## tetragonal Co₃Cu in I4/mmm, -1.6% biaxial strain in the (110) plane
PET-OMat-S (machine-learned potential) results
average volume per atom: 10.9 Å³ per atom

## hexagonal LiCuSb in P6₃mc
DFT-PBEsol results
average volume per atom: 17.5 Å³ per atom